DFT results

Ti6Ga2C in P4/mmm, no. 123, neutral Ti-site vacancy (V_{Ti}) (12-fold site), simulation box of 36 atoms by DFT-PBEsol -> electronic density of states near the Fermi level (within about 0.4 eV) 0.973 states/eV per atom
Zr4Au3In in P4/mmm, no. 123, neutral Au interstitial (Au_{i}), simulation box of 32 atoms by DFT (LDA) -> electronic density of states near the Fermi level (within about 0.4 eV) 0.923 states/eV per atom
Sr2RhGa6, (10-10)-oriented slab, thickness t ≈ 10 Å (ordered-cell indices), Al substitution at the outermost Ga sites by DFT (r2SCAN) -> electronic density of states near the Fermi level (within about 0.2 eV) 0.415 states/eV per atom
NbNi2Al in P63/mmc, no. 194, neutral Ni on the Nb site (Ni_{Nb}), 32-atom supercell, referenced to the pure elements by r2SCAN+rVV10 -> defect formation energy 2.03 eV
RuIn3(1 0 0) surface in P42/mnm, no. 136, 17.5-Å-thick slab by HSE12s -> calculated band-gap energy 0.00 eV
Y3PdNiCuAl3 in P3, no. 143, neutral Ni interstitial (Ni_{i}), simulation box of 27 atoms by vdW-DF-cx -> electronic density of states near the Fermi level (within about 0.4 eV) 0.653 states/eV per atom
Sc5Pd4Au in P4/mmm, no. 123, neutral Pd-site vacancy (V_{Pd}) (site 1 of 2), simulation box of 40 atoms by r2SCAN-L -> electronic density of states near the Fermi level (within about 0.4 eV) 0.747 states/eV per atom
Pd7Sn4Pb4 in Pm, no. 6 by PET-MAD-S 1.6 (machine-learned potential) -> cell volume per atom 21.3 Å³ per atom